Computed values

orthorhombic magnesium metasilicate perovskite by GGA-PBE → theoretical energy gap 5.81 eV [experiment: MgSiO3 (enstatite, Pbca): band gap 8.8 eV (300 K, normal-incidence specular reflectance)]
Ba3HfTi2O9 (space group P4/mmm) by r²SCAN → electron effective mass m* 0.71 m0